Simulation summary

Calculations on Ti6Y2N (P-3m1) (at 4.5 GPa) with mTASK yield a density of states within about 0.2 eV of the Fermi level of 0.775 states/eV per atom.

With DFT (LDA), we obtain for TaNb2SiGe5 (C2) a density of states within about 0.2 eV of the Fermi level of 0.387 states/eV per atom.

Calculations on NiPt6Fe (P4/mmm) with DFT-PBEsol yield a density of states within about 0.2 eV of the Fermi level of 1.134 states/eV per atom, a largest spin moment on one atom of 3.133 μB, a magnetocrystalline anisotropy (positive for an easy axis) of -0.053 meV/atom, a magnetocrystalline anisotropy per volume (positive for an easy axis) of -0.597 MJ/m³ and an orbital moment of the most magnetic element of 0.098 μB.

With MGGAC, we obtain for Ag3SH2 (Immm) (on the lattice of Ag3SF2) a density of states within about 0.2 eV of the Fermi level of 0.305 states/eV per atom.